Computed values

r2SCAN gives an O atom (bonded to 1 Ga and 2 Zn; 3.41 Å from the defect) at interstitial H (charge -1; as H on metal; nearest metals Ga at 1.6 Å, Zn at 2.0 Å, Zn at 2.4 Å, Ga at 3.1 Å and Zn at 3.1 Å) in amorphous InGaZnO4 (cooled at 3 K/ps) (remark: such values missed their lab check; a learned potential made the glass; usually not the lowest form at this charge) a quadrupole coupling C_Q of ¹⁷O of -3.93 MHz and a field-gradient asymmetry η of 0.66.